Computed values

When CH₃* dissociation to CH₂* + H* at the (10-11) surface of ruthenium is calculated with optB88-vdW//rev-vdW-DF2 (remark: the same calculation in rev-vdW-DF2 missed its lab check), the transition-state energy relative to the adsorbed reactant is 0.48 eV.